Calculated properties

1. NaCaP in F-43m: r²SCANh calculated band gap 2.7 eV